| compound | system | method | remark | result |
|---|---|---|---|---|
| clean Mo(110) surface | F atom (bonded to Si, and to Mo of the surface) of intact adsorbed SiMe3F, coverage 0.89 per nm² | PBEsol ΔSCF on r²SCAN+rVV10 geometries | not checked against measurements; at best metastable, as a reacted form is lower | core-level F 1s binding-energy shift (relative to F bonded to Si in gaseous SiMe3F, after adding the adsorbate-free surface's work function) -0.65 eV |
| bare β-Si3N4(0001) | F atom (bonded to C, and to Si of the surface) of intact adsorbed hexafluorobutadiene, coverage 0.67 per nm² | r²SCAN ΔSCF on r²SCAN+rVV10 geometries | not checked against measurements; the surface is metastable, as it has a lower form; at best metastable, as a reacted form is lower; less sure, as electrons probably drifted into a level that the hole pulls down | ΔBE(F 1s) vs. F bonded to C at 1.35 Å in C$_4$F$_6$(g) 1.61 eV; final-state (screening) part of the F 1s shift (relative to F bonded to C in gaseous C4F6, 1.35 Å from its heavy neighbour) -2.01 eV |